DFT results

GGA-PBEsol run on Sb2 Ti1 V5 in No. 115 finished: density of states within about 0.4 eV of the Fermi level = 1.117 states/eV per atom
r2SCAN+rVV10 run on Zr4Co7Ge6 in Im-3m finished: density of states within about 0.4 eV of the Fermi level = 0.522 states/eV per atom